DFT results

With optB88-vdW, we obtain for TlSe-type KInS2 in I4/mcm a mean electron mass of 0.30 electron masses.
With LDA, we obtain for CuSnAs2 in I-42d (remark: doubtful: it includes the strain energy of another functional's geometry) an energy of formation of 0.0 eV per atom.
Calculations on hexagonal Ga1 Ge1 N2 Ti4 in P-6m2, no. 187 with GGA-PBEsol yield an elastic constant C33 of 308.1 GPa, an elastic constant C44 of 132.7 GPa, a Poisson's ratio (Hill average) of 0.252, a longitudinal speed of sound in a polycrystal of 7.303 km/s, a transverse speed of sound in a polycrystal of 4.207 km/s and an elastic Debye temperature of 598.3 K.
With PET-MAD-S 1.6 (machine-learned potential), we obtain for tetragonal LaAgZnAl2 intermetallic in I-4m2, no. 119 a shear modulus (Hill average) of 34.38 GPa, a Young's modulus (Hill average) of 89.69 GPa, an elastic constant C11 of 127.2 GPa, an elastic constant C12 of 34.62 GPa, an elastic constant C13 of 64.79 GPa and an elastic constant C33 of 105.0 GPa.